First-principles data

## Ba<sub>3</sub>SrIr<sub>4</sub> (#6)
DFT-r2SCAN results
calculated band gap: 0.0 eV

## BaVF<sub>6</sub> (#166)
HISS results
calculated band gap: 4.7 eV

## TaMo<sub>5</sub> (#164)
DFT-HSE06 results
calculated band gap: 0.0 eV

## TiVGe(100) surface (#129), 10.6 Å thick
r2SCAN+rVV10 results
calculated band gap: 0.0 eV